First-principles data

TaW [Imma] by r²SCAN => colour CIELAB (L*) 78, colour CIELAB (a*) 1, colour CIELAB (b*) 2, colour CIELAB (C*) 2
CoFe$_2$Rh [P4/mmm] by r²SCAN => colour CIELAB (L*) 78, colour CIELAB (a*) -1, colour CIELAB (b*) -3, colour CIELAB (C*) 3
AgIn$_3$La$_2$Zn$_4$ [P-4m2] by r²SCAN => colour CIELAB (L*) 79, colour CIELAB (a*) 0.00, colour CIELAB (b*) 5, colour CIELAB (C*) 5
orthorhombic CoTe2 [Pnnm] by r²SCAN => colour CIELAB (L*) 73, colour CIELAB (a*) 1, colour CIELAB (b*) 1, colour CIELAB (C*) 2
In$_{11}$Mg$_3$ [Immm] by r²SCAN => colour CIELAB (L*) 94, colour CIELAB (a*) 0.00, colour CIELAB (b*) 0.00, colour CIELAB (C*) 0.00
Al$_5$Ru$_4$Zn [P4/mmm] by r²SCAN => colour CIELAB (L*) 72, colour CIELAB (a*) 0.00, colour CIELAB (b*) 4, colour CIELAB (C*) 4
Pt$_3$RhSi$_4$Y$_2$ [P-4m2] by r²SCAN => colour CIELAB (L*) 72, colour CIELAB (a*) 2, colour CIELAB (b*) 3, colour CIELAB (C*) 3
MgAu3 [Cmcm] by r²SCAN => colour CIELAB (L*) 91, colour CIELAB (a*) -1, colour CIELAB (b*) 15, colour CIELAB (C*) 15